Calculated properties

gas-phase ligand exchange Rh(acac)(cod) + AlI3 → Rh(cod)I + Al(acac)I2, acac: acetylacetonate, cod: 1,5-cyclooctadiene by ωB97M-V//ωB97X-D3(BJ) (remark: not checked against measurements; a far lower saddle may exist) -> 298 K enthalpy of the transition structure for elementary step 1 of 2 on the singlet PES relative to infinitely separated reactants -48.0 kJ/mol
SiO<sub>2</sub>(101) (α-cristobalite, 4.9 single silanols/nm²), band of the bend of OH bonded to Si (mixed with the antisymmetric Si-O stretch of O bonded to two Si; the higher in wavenumber of 2 such; one mode per cell) at the reacting site after the step O-SiMe3* + SiH(NMe2)3 → O-SiH(NMe2)2* + SiMe3(NMe2) (earlier: SiMe3(NMe2) binds at O-H and loses NMe2 as HNMe2), computational cell 1.6 nm² in area by DFT (PBEsol) (remark: not checked against measurements; the product may have lower forms; rough, from few k-points) -> I<sub>IR</sub> per cell (in-plane, x + y) 23 km/mol
α-Al<sub>2</sub>O<sub>3</sub>(0001) hydroxylated to a bridging OH coverage of 15.3 nm⁻², etch step *Al + *OH + HF(g) + HF(g) → *Al-F + HF(g) + H2O(g) (HF turning OH into H2O, with a second HF as the proton's relay), periodic surface cell, 1.37 nm² in area by r2SCAN+rVV10 (remark: a surface atom is also pulled from its site) -> change in zero-point energy from the separated reactants to the separated products -0.02 eV
V_O–2H complex near the a-Al<sub>2</sub>O<sub>3</sub>/β-Ga<sub>2</sub>O<sub>3</sub>(-201) interface, z = 0.7 Å into amorphous Al<sub>2</sub>O<sub>3</sub>, with z = 0 at interface 2 by HSE06 hybrid DFT (remark: one site in one model; not checked against measurements) -> binding energy (positive if bound) relative to 2 free H atoms (Fermi level at the CBM of β-Ga2O3) 3.88 eV
amorphous In-Ga-O with In:Ga = 3:1, In atom (bonded to 5 O; 3.69 Å from the defect) at an O vacancy (charge 0; the missing O was bonded to 4 In; nearest metals In at 1.5 Å, In at 2.2 Å, In at 2.2 Å, In at 2.5 Å and In at 3.7 Å) by HSE06 on r2SCAN geometries (remark: such values missed their lab check, which had only other elements; a learned potential made the glass; the sign means little, as η is near 1) -> ¹¹⁵In C_Q 288 MHz
Ti2AlC (space group P63/mmc), F trapped at a vacancy of Ti, F next to 3 Ti, one Al atom moved from its own site to a site of Ti, including the vacancy's formation, F taken from F2 gas, removed Ti referred to the pure element by r2SCAN+rVV10 on rescaled r2SCAN geometries (remark: not checked against measurements) -> solution energy E<sub>sol</sub> excluding zero-point energy -0.57 eV, solution energy including r2SCAN zero-point energy -0.54 eV
amorphous InGaZnO_x (In/Ga/Zn molar ratio 2/1/1), O atom (bonded to 3 In; 2.65 Å from the defect) at an O vacancy holding one H (charge -1; as H on metal; the missing O was bonded to 1 In, 2 Ga and 1 Zn; nearest metals Ga at 1.6 Å, Ga at 1.6 Å, Zn at 2.1 Å, In at 2.1 Å and In at 3.7 Å) by r2SCAN meta-GGA (remark: such values missed their lab check; a learned potential made the glass; it may ionize in a larger cell; metals trap two of the electrons, and in HSE06 such forms are almost never as stable as charge +1) -> electric quadrupole coupling constant C_Q of the O-17 nucleus -3.02 MHz, electric field gradient asymmetry parameter 0.78
fourth transition state in the aqueous cleavage of the Si-O bond of Si(OH)F2-OSi(OH)3 (a cluster model of SiO2) by two HF, 3 further explicit waters, etchant at 1 mol/L, its parts already together, associative path; at this point: H transfer by ωB97M-V/SMD//B3LYP-D4 -> Wiberg bond order (WBO) of the silicon–oxygen bond to the leaving group 0.43, charge of the central Si in Knizia's intrinsic atomic orbital scheme 1.99 e, net atomic charge of the leaving O from IAO population analysis -0.93 e
cubic BN (F-43m) containing 5.3×10²¹ cm⁻³ substitutional C on N sites (6.25% site fraction), periodic charge-neutral doping, pristine r2SCAN lattice constants, SOC not included by HSE06 on r2SCAN geometries (remark: not checked against measurements) -> retained spectral weight (unfolded band, Fermi surface) 64 %, fraction of the band's weight on carbon at the Fermi surface 18 %, host band weight on the substitution site before doping (at the Fermi surface) 5.1 %
individual Y atom on the (100) surface of Au by r2SCAN+rVV10 (remark: this method missed its lab check on metal adatoms; the adatom is metastable, as it's lower once it enters or rearranges the surface) -> adsorption energy relative to the free atom (negative = bound) -5.587 eV
MgF2(110), reaction Mg* + 2 F* + NH3(g) → Mg vacancy + MgF(NH2)(g) + HF(g) at a top Mg atom (originally bonded to 5 F), 1.58 nm² cell by rev-vdW-DF2//r2SCAN+rVV10 (remark: r2SCAN+rVV10 missed its lab check on which materials etch) -> energy of the overall reaction per atom removed 6.71 eV
O_i in a-In<sub>2</sub>O<sub>3</sub>, site where the defect resides as a peroxide in charge state 0, first O coordinated by In (2.21, 2.42 Å), second O by In (2.25, 2.32, 2.56 Å), Fermi level at the conduction band minimum, relative to ½O<sub>2</sub> by HSE06 hybrid DFT (remark: a learned potential made the glass; not checked against measurements, and a related check on crystals missed; a single hole may be bound too weakly; one site in one model) -> ΔE<sub>f</sub> (charge -1) 0.24 eV